{"compound": "reaction Ru(cymene)(chd)* → Ru(cymene)* + chd* on Ru(0001) precovered with 5.7 NH per nm²", "system": "1.59 nm² cell, chd: 1,3-cyclohexadiene, cymene: p-cymene", "method": "RPBE//rev-vdW-DF2", "remark": "the barrier may be too high, as the path starts above the reactants' lowest state", "energy of the transition state relative to the gas-phase reactant [eV]": 3.85}